Calculated properties

According to r2SCAN+SOC, tantalum nitride (TaN) (I4<sub>1</sub>md) has a valence-band spin splitting of 300 meV and a CB spin splitting of 180 meV.
According to r2SCAN+SOC, silver hexafluoroantimonate (AgSbF<sub>6</sub>) (P-31c) has a valence-band spin splitting of 0.00 meV, a valence-band spin-splitting coefficient α of 0.00 eV Å, a CB spin splitting of 0.00 meV and a spin-splitting coefficient α for conduction electrons of 0.00 eV Å.
At the r2SCAN+SOC level, C<sub>8</sub>H<sub>8</sub>Ag<sub>2</sub>N<sub>4</sub>O<sub>5</sub>S (P-1) shows a valence-band spin splitting of 0.00 meV, a valence-band spin-splitting coefficient α of 0.00 eV Å, a CB spin splitting of 0.00 meV and a spin-splitting coefficient α for conduction electrons of 0.00 eV Å.
At the r2SCAN+SOC level, RbNaNiAs<sub>2</sub> (rubidium sodium nickel arsenide) (Cmcm) shows a valence-band spin splitting of 0.00 meV, a valence-band spin-splitting coefficient α of 0.00 eV Å, a CB spin splitting of 0.00 meV and a spin-splitting coefficient α for conduction electrons of 0.00 eV Å.
According to r2SCAN+SOC, Hg<sub>2</sub>BeTe<sub>3</sub> (mercury beryllium telluride) (Cmc2<sub>1</sub>) has a valence-band spin splitting of 0.00 meV, a valence-band spin-splitting coefficient α of 0.13 eV Å, a CB spin splitting of 0.00 meV and a spin-splitting coefficient α for conduction electrons of 0.33 eV Å.
According to r2SCAN+SOC, Ba4SrSn5O15 (R-3m) has a valence-band spin splitting of 0.00 meV, a valence-band spin-splitting coefficient α of 0.00 eV Å, a CB spin splitting of 0.00 meV and a spin-splitting coefficient α for conduction electrons of 0.00 eV Å.
At the r2SCAN+SOC level, BaAs (barium arsenide) (C2/m) shows a valence-band spin splitting of 0.00 meV, a valence-band spin-splitting coefficient α of 0.00 eV Å, a CB spin splitting of 0.00 meV and a spin-splitting coefficient α for conduction electrons of 0.00 eV Å.
According to r2SCAN+SOC, RbNaY<sub>2</sub>F<sub>8</sub> (rubidium sodium yttrium fluoride) (Pmmm) has a valence-band spin splitting of 0.00 meV, a valence-band spin-splitting coefficient α of 0.00 eV Å, a CB spin splitting of 0.00 meV and a spin-splitting coefficient α for conduction electrons of 0.00 eV Å.
At the r2SCAN+SOC level, K<sub>2</sub>PbBi<sub>2</sub>O<sub>6</sub> (potassium lead bismuth oxide) (C2/m) shows a valence-band spin splitting of 0.00 meV, a valence-band spin-splitting coefficient α of 0.00 eV Å, a CB spin splitting of 0.00 meV and a spin-splitting coefficient α for conduction electrons of 0.00 eV Å.
According to r2SCAN+SOC, Sc(SeO3)(OH) (P-1) has a valence-band spin splitting of 0.00 meV, a valence-band spin-splitting coefficient α of 0.00 eV Å, a CB spin splitting of 0.00 meV and a spin-splitting coefficient α for conduction electrons of 0.00 eV Å.
At the r2SCAN+SOC level, scandium niobate (ScNbO<sub>4</sub>) (C2/c) shows a valence-band spin splitting of 0.00 meV, a valence-band spin-splitting coefficient α of 0.00 eV Å, a CB spin splitting of 0.00 meV and a spin-splitting coefficient α for conduction electrons of 0.00 eV Å.
According to r2SCAN+SOC, frohbergite (iron ditelluride) has a valence-band spin splitting of 0.00 meV, a valence-band spin-splitting coefficient α of 0.00 eV Å, a CB spin splitting of 0.00 meV and a spin-splitting coefficient α for conduction electrons of 0.00 eV Å.
At the r2SCAN+SOC level, ZrNAt (Pmmn) shows a valence-band spin splitting of 0.00 meV, a valence-band spin-splitting coefficient α of 0.00 eV Å, a CB spin splitting of 0.00 meV and a spin-splitting coefficient α for conduction electrons of 0.00 eV Å.
According to r2SCAN+SOC, NaTl<sub>3</sub>W<sub>2</sub>O<sub>8</sub> (sodium thallium tungsten oxide) (P-3m1) has a valence-band spin splitting of 0.00 meV, a valence-band spin-splitting coefficient α of 0.00 eV Å, a CB spin splitting of 0.00 meV and a spin-splitting coefficient α for conduction electrons of 0.00 eV Å.
At the r2SCAN+SOC level, OsO2F3 (Pc) shows a valence-band spin splitting of 6 meV, a valence-band spin-splitting coefficient α of 0.06 eV Å, a CB spin splitting of 11 meV and a spin-splitting coefficient α for conduction electrons of 0.10 eV Å.
According to r2SCAN+SOC, SrGa<sub>2</sub>P<sub>2</sub> (strontium gallium phosphide) (R-3m) has a valence-band spin splitting of 0.00 meV, a valence-band spin-splitting coefficient α of 0.00 eV Å, a CB spin splitting of 0.00 meV and a spin-splitting coefficient α for conduction electrons of 0.00 eV Å.